First-principles data

r2SCAN+DMFT at 600 K with a fixed double counting gives Mn3BC in Cmcm (double counting: fixed, bands: r2scan, kelvin: 600) a magnetic-ion PDOS normalized to the total DOS at the poorer DMFT gap edge (0 when the gap is absent or determined by a wide band) of 0.00 %. PBEsol+DMFT at 600 K with J = 0.7 eV and a fixed double counting gives TiMnSi in Pnma (j: 0.7, double counting: fixed, bands: pbesol, kelvin: 600) a magnetic-ion PDOS normalized to the total DOS at the poorer DMFT gap edge (0 when the gap is absent or determined by a wide band) of 0.00 %.